Calculated properties

According to r2SCAN+rVV10, Se-Te-Ag-Sb glass (27 at.% Te, 23 at.% Ag and 23 at.% Sb, balance Se) (remark: a learned potential made the glass) has a constant-volume specific heat (harmonic approximation, 500 K) of 0.228 kJ/(kg K) and a constant-volume specific heat (harmonic approximation, 600 K) of 0.228 kJ/(kg K).